First-principles data

HISS+SOC gives AgIn3P2Te2 (space group P-4m2) an average electron effective mass of 0.09 m_0.